Simulation summary

r²SCAN+U gives mullite-type PrMn2O5(100) (remark: with the H2O split) an E_ads (H2O, metal/metalloid ion site) of -1.24 eV and a cation-site adsorption energy of H2O relative to that of NH3 of -0.16 eV.